Calculated properties

## Th₅BS₄ (#87)
DFT-r2SCAN results
formation energy from the elements: -1.74 eV atom⁻¹

## IrMgLa₄ (#216)
DFT-r2SCAN results
shortest La–Ir bond length: 2.95 Å
Mg–Mg nearest-neighbor distance: 3.17 Å
shortest La–Mg bond length: 3.52 Å

## Pt(NH₃)₂(OH)Cl·H₂O (#14)
DFT-HSE06 results
calculated band gap: 4.64 eV

## Ba2SrBN3 (P4/mmm)
DFT-r2SCAN results
energy separation between the two highest valence bands: 0.75 eV

## Mg3In (I4/mmm)
DFT-r2SCAN results
hyperbolic spectral bandwidth Δ(ħω): 0.00 eV
average imaginary part of the interband relative permittivity (800–2500 nm): 47

## Nb₂TaB₆ (#191)
DFT-r2SCAN results
mean atomic volume: 9.2 Å³ per atom

## SrScIrO6 (P312)
DFT-r2SCAN results
formation energy from the elements: -2.08 eV atom⁻¹

## C₂H₄CdIN₅ (#14)
r2SCAN+rVV10 shifted to the HSE06 gap results
n (E ∥ b, λ = 589 nm): 1.77
589 nm refractive index along an indicatrix axis inclined at 30° to a: 1.81
principal index of refraction at λ = 589 nm with vibration direction 49° from c: 1.89

## Hf₅Se₄ (#87)
DFT-r2SCAN results
shear modulus: 51.0 GPa
Young's modulus: 130 GPa
Poisson's ratio: 0.27
density: 10.5 g/cm3
B: 93.7 GPa
universal elastic anisotropy (AU): 0.48

## CH3LaO7S (P43)
r2SCAN+rVV10 results
shortest H–O bond length: 0.97 Å
shortest H–C bond length: 1.10 Å
shortest C–O bond length: 1.25 Å
shortest S–O bond length: 1.47 Å
shortest La–O bond length: 2.42 Å

## RbCuSb₂Se₄·H₂O (#62)
r2SCAN shifted to the HSE06 gap results
calculated absorption edge offset above Eg: 0.42 eV
direct optical absorption onset E_onset at 10 μm⁻¹: 2.10 eV
α at 589 nm (direct transitions only): 10 per μm
η_max of an ideal 0.5 μm thick solar cell (direct transitions only): 22.1 %

## ordered LiIn₀.₅Al₀.₅Te₂ (#82)
r2SCAN+rVV10 results
formation energy from the elements: -0.79 eV atom⁻¹